Calculated properties

compound; symmetry; functional; bulk modulus B [GPa]; expt.
AgCuCdSnSe4; #82; r2SCAN+rVV10; 58; -
ZrNi3Ge2; #12; PBEsol; 178; -
Ba7TiTa8O16N8; #6; r²SCAN; 114; -
orthorhombic CaZrO3; -; r2SCAN+rVV10; 167; bulk modulus = 154 GPa (GdFeO3-type perovskite, isothermal, from high-pressure compression)
ZrPtSn; #216; r2SCAN+rVV10; 151; -
CsPrSe2; #166; r2SCAN+rVV10; 37; -
HfTe; #129; r²SCAN; 44; -
Pd6Pt3Cu; #11; r²SCAN; 204; -
RhCd2; #123; r2SCAN+rVV10; 105; -
Ca2Zn3Ge; #187; r2SCAN+rVV10; 53; -
In2GeSiSe6; #157; r2SCAN+rVV10; 32; -
Sr4InO5; #79; r²SCAN; 90; -
CuGa2AsSe2; #119; r2SCAN+rVV10; 73; -
Y3AlN; #221; r²SCAN; 93; -
Rb2NiO2; I4/mmm; r2SCAN+U; 30; -
RbZr5S8; #12; r²SCAN; 59; -
In2GeTe; #115; r2SCAN+rVV10; 46; -
CuCrP2Se6; #14; r2SCAN+rVV10; 32; -
Si2Te3; P-31m; r2SCAN+rVV10; 32; -
SnSbTe3; #148; r2SCAN+rVV10; 25; -
Ca2Pt3O8; #166; r²SCAN; 133; -
YCu4Ga; #65; r²SCAN; 121; -
Cr8Hf7RuF48; P-1; r2SCAN+U; 14; -
CaNiSiN; #129; r²SCAN; 127; -